Formula	Space group	System	Method	Remark	Result
fibrous red P	P-1	(001) surface, ending in P over 3 P	r²SCAN+rVV10	-	γ_surf 0.18 J/m²
(100)-oriented LaPt3Ga4 surface	P4/mmm	Pt2Ga2-terminated, with LaPtGa2 beneath	r²SCAN	-	electron work function 4.70 eV
CaZn3O4	Cm	Li-on-Ca substitution (LiCa)	r²SCAN with HSE06 band edges	-	unpaired electron count at charge +1 0.00; unpaired electron count at charge 0 1; unpaired electron count at charge -1 0.00
(011)-oriented BaSr3Co4O12 surface	P1	BaSr-terminated, with 2 O beneath, from the bulk band edges	r²SCAN+U	-	E_vac − E_CBM 2.66 eV
MgSO4	Cmcm	F-on-O substitution (FO), crystallographic site 8f, atomic coordinates (0, 0.25, 0.06)	r²SCAN with HSE06 band edges	-	unpaired electron count at charge +1 0.00; unpaired electron count at charge 0 1; unpaired electron count at charge -1 0.00
Bi2Te2Se0.4S0.6	R-3m	chemically disordered alloy	HSE06	-	calculated band gap bowing parameter 0.08 eV
YGaS3	Ama2	F-on-S substitution (FS), site multiplicity 4, Wyckoff letter b, coordinates 0.25, 0.39, 0.71	r²SCAN+rVV10 with HSE06 band edges	-	(+/0) thermodynamic transition level above the valence band edge 1.88 eV; (+/0) thermodynamic transition level below the conduction band edge 0.96 eV; (0/-) thermodynamic transition level above the valence band edge 2.02 eV; (0/-) thermodynamic transition level below the conduction band edge 0.83 eV
HfSiO4	I4_1/amd	F–N defect pair (FO–NO)	PBE0	F_O–N_O(+5) may not be converged; the host may rearrange around F_O–N_O(+5)	binding energy of the complex for (F_O–N_O)^5+ formed from F_O^+ + N_O^4+ (positive = bound) -1.44 eV
(10-11)-oriented Co7Ge4 surface	P-6m2	Ge-terminated, with Co beneath	r²SCAN	-	electron work function 4.75 eV
(101)-oriented B19 MoPt surface	-	Mo-terminated, with Pt beneath	r²SCAN	-	electron work function 4.38 eV
In3Te	Imma	Mn at infinite dilution	r²SCAN+rVV10	it replaces In; with a chemical potential of 0.0 eV for the replaced atom	solution energy E_sol (elemental solute reference) 0.30 eV
Pd0.5Pt0.5Te2	P-3m1	chemically disordered alloy	r²SCAN+rVV10	-	E_f -0.39 eV/atom